First-principles data

ZrPt2Cu in I4/mmm; SevenNet-0 (machine-learned potential); elastic stiffness c44 47.89 GPa; Poisson's ratio νH in the Hill approximation 0.413
SrAuP in P63/mmc, hexagonal; DFT (PBEsol); elastic stiffness c44 34.58 GPa; Poisson's ratio νH in the Hill approximation 0.252; polycrystalline P-wave velocity 4.101 km s⁻¹; aggregate shear-wave velocity VS 2.363 km s⁻¹; θD^el 276.7 K
NbCo3Zn2 in P4/mmm, tetragonal; PET-OMat-S (machine-learned potential); elastic stiffness c44 77.38 GPa; Poisson's ratio νH in the Hill approximation 0.348
SrGaB2O6 in R-3; MACE-MPA-0 (machine-learned potential); elastic stiffness c44 29.90 GPa; Poisson's ratio νH in the Hill approximation 0.348; polycrystalline P-wave velocity 6.261 km s⁻¹; aggregate shear-wave velocity VS 3.025 km s⁻¹; θD^el 443.4 K
CsNa2Bi in Fm-3m, cubic, with the lattice vectors of CsNa2Sb; DFT-LDA; elastic stiffness c44 12.29 GPa; Poisson's ratio νH in the Hill approximation 0.256; polycrystalline P-wave velocity 2.867 km s⁻¹; aggregate shear-wave velocity VS 1.643 km s⁻¹; θD^el 174.4 K
Mg3WAu12 in P4/mmm; EAM (force field); elastic stiffness c44 41.59 GPa; Poisson's ratio νH in the Hill approximation 0.404; polycrystalline P-wave velocity 3.238 km s⁻¹; aggregate shear-wave velocity VS 1.300 km s⁻¹; θD^el 168.4 K
SrRu2S6 in P-31m, trigonal; DFT (PBEsol); elastic stiffness c44 64.56 GPa; Poisson's ratio νH in the Hill approximation 0.282; polycrystalline P-wave velocity 5.913 km s⁻¹; aggregate shear-wave velocity VS 3.259 km s⁻¹; θD^el 408.9 K
NiIr2Si2 in P-3m1, trigonal; PET-OMat-S (machine-learned potential); elastic stiffness c44 66.89 GPa; Poisson's ratio νH in the Hill approximation 0.345; polycrystalline P-wave velocity 5.116 km s⁻¹; aggregate shear-wave velocity VS 2.490 km s⁻¹; θD^el 347.6 K
FeIr9Cu2 in P4/mmm; PET-OMat-S (machine-learned potential); elastic stiffness c44 130.2 GPa; Poisson's ratio νH in the Hill approximation 0.323; polycrystalline P-wave velocity 4.699 km s⁻¹; aggregate shear-wave velocity VS 2.405 km s⁻¹; θD^el 333.3 K
Ba2CoPtN in P4/mmm, tetragonal; PET-OMat-S (machine-learned potential) (remark: not the ground state); elastic stiffness c44 15.64 GPa; Poisson's ratio νH in the Hill approximation 0.307; polycrystalline P-wave velocity 3.695 km s⁻¹; aggregate shear-wave velocity VS 1.950 km s⁻¹; θD^el 227.1 K
Ag2Cr2TiSe6 in P-31m, trigonal; MACE-MPA-0 (machine-learned potential); elastic stiffness c44 3.30 GPa; Poisson's ratio νH in the Hill approximation 0.419
Sc3Pd2Sn4 in P-6, hexagonal; PET-OMAD-S (machine-learned potential); elastic stiffness c44 34.41 GPa; Poisson's ratio νH in the Hill approximation 0.350; polycrystalline P-wave velocity 4.220 km s⁻¹; aggregate shear-wave velocity VS 2.026 km s⁻¹; θD^el 247.4 K
Ti3Cu5Al2 in P4/mmm, tetragonal; SevenNet-0 (machine-learned potential); elastic stiffness c44 41.47 GPa; Poisson's ratio νH in the Hill approximation 0.429
Cd2HgZn2Te5 in I-4m2, tetragonal, with the lattice vectors of Mg2HgZn2Te5; PET-MAD-S 1.6+D3(BJ) (machine-learned potential); elastic stiffness c44 22.65 GPa; Poisson's ratio νH in the Hill approximation 0.344; polycrystalline P-wave velocity 3.318 km s⁻¹; aggregate shear-wave velocity VS 1.616 km s⁻¹; θD^el 171.6 K
Nb5Cr2 in R-3m, rhombohedral; PET-OMat-S (machine-learned potential); elastic stiffness c44 49.69 GPa; Poisson's ratio νH in the Hill approximation 0.434; polycrystalline P-wave velocity 5.119 km s⁻¹; aggregate shear-wave velocity VS 1.750 km s⁻¹; θD^el 233.1 K
LaFe2Ga in P63/mmc, hexagonal, with the lattice vectors of LaFe2Si; PET-OMat-S (machine-learned potential); elastic stiffness c44 12.59 GPa; Poisson's ratio νH in the Hill approximation 0.373; polycrystalline P-wave velocity 4.686 km s⁻¹; aggregate shear-wave velocity VS 2.111 km s⁻¹; θD^el 267.7 K
MgHg3SSe3 in P3m1, trigonal; SG4; elastic stiffness c44 11.30 GPa; Poisson's ratio νH in the Hill approximation 0.379; polycrystalline P-wave velocity 3.187 km s⁻¹; aggregate shear-wave velocity VS 1.406 km s⁻¹; θD^el 156.8 K
AuCu4In3 in P3m1, trigonal; PET-OMat-S (machine-learned potential); elastic stiffness c44 10.54 GPa; Poisson's ratio νH in the Hill approximation 0.418; polycrystalline P-wave velocity 3.182 km s⁻¹; aggregate shear-wave velocity VS 1.191 km s⁻¹; θD^el 154.6 K
HfTi4N5 in I4/mmm, tetragonal; PET-MAD-S 1.6 (machine-learned potential); elastic stiffness c44 111.2 GPa; Poisson's ratio νH in the Hill approximation 0.249; polycrystalline P-wave velocity 7.767 km s⁻¹; aggregate shear-wave velocity VS 4.492 km s⁻¹; θD^el 687.9 K
ZrTiMoPd in P4mm; PET-OMat-S (machine-learned potential); elastic stiffness c44 33.62 GPa; Poisson's ratio νH in the Hill approximation 0.369; polycrystalline P-wave velocity 4.967 km s⁻¹; aggregate shear-wave velocity VS 2.265 km s⁻¹; θD^el 294.0 K
HfSi6C3Ge4 in R3m, rhombohedral; PET-MAD-S 1.6 (machine-learned potential); elastic stiffness c44 0.99 GPa; Poisson's ratio νH in the Hill approximation 0.417
Cd2Zn4Se3Te3 in P3m1, trigonal; PET-OMat-S (machine-learned potential); elastic stiffness c44 13.78 GPa; Poisson's ratio νH in the Hill approximation 0.323; polycrystalline P-wave velocity 3.545 km s⁻¹; aggregate shear-wave velocity VS 1.811 km s⁻¹; θD^el 197.4 K
Ba3ZnP2O in P4/mmm, tetragonal; MACE-MPA-0 (machine-learned potential); elastic stiffness c44 4.37 GPa; Poisson's ratio νH in the Hill approximation 0.323
Tl2TiFCl4 in P4/mmm, tetragonal; SevenNet-l3i5 (machine-learned potential); elastic stiffness c44 5.92 GPa; Poisson's ratio νH in the Hill approximation 0.302; polycrystalline P-wave velocity 2.553 km s⁻¹; aggregate shear-wave velocity VS 1.360 km s⁻¹; θD^el 147.6 K
Sr3NiO4 in R-3c, rhombohedral; rigid-ion Morse (force field); elastic stiffness c44 33.39 GPa; Poisson's ratio νH in the Hill approximation 0.291; polycrystalline P-wave velocity 4.918 km s⁻¹; aggregate shear-wave velocity VS 2.670 km s⁻¹; θD^el 351.5 K
LiLaTe2 in R-3m; MACE-MPA-0+D3(BJ) (machine-learned potential); elastic stiffness c44 19.44 GPa; Poisson's ratio νH in the Hill approximation 0.264; polycrystalline P-wave velocity 3.364 km s⁻¹; aggregate shear-wave velocity VS 1.906 km s⁻¹; θD^el 203.2 K
Hf4CrN5 in R-3m; PET-OMat-S (machine-learned potential); elastic stiffness c44 166.1 GPa; Poisson's ratio νH in the Hill approximation 0.264; polycrystalline P-wave velocity 5.872 km s⁻¹; aggregate shear-wave velocity VS 3.328 km s⁻¹; θD^el 494.9 K
AgAlTiO4 in I-4, tetragonal; MACE-MPA-0 (machine-learned potential); elastic stiffness c44 13.47 GPa; Poisson's ratio νH in the Hill approximation 0.320; polycrystalline P-wave velocity 4.117 km s⁻¹; aggregate shear-wave velocity VS 2.120 km s⁻¹; θD^el 279.9 K
ZrTa3 in Fm-3m, cubic, with the lattice vectors of TiTa3; DFT (PBEsol); elastic stiffness c44 62.16 GPa; Poisson's ratio νH in the Hill approximation 0.381; polycrystalline P-wave velocity 4.415 km s⁻¹; aggregate shear-wave velocity VS 1.939 km s⁻¹; θD^el 251.9 K
ZrCu8 in I4/mmm, tetragonal; SevenNet-l3i5 (machine-learned potential); elastic stiffness c44 47.07 GPa; Poisson's ratio νH in the Hill approximation 0.386; polycrystalline P-wave velocity 4.256 km s⁻¹; aggregate shear-wave velocity VS 1.837 km s⁻¹; θD^el 261.4 K
TlCuSe in P63/mmc, hexagonal; DFT (PBEsol) (remark: doubtful: differences from other cells or methods may come from unequal k-meshes, smearings or other settings); elastic stiffness c44 18.70 GPa
VNbTaO6 in P42nm; SevenNet-l3i5 (machine-learned potential) (remark: not the ground state); elastic stiffness c44 61.25 GPa; Poisson's ratio νH in the Hill approximation 0.335; polycrystalline P-wave velocity 6.661 km s⁻¹; aggregate shear-wave velocity VS 3.316 km s⁻¹; θD^el 482.8 K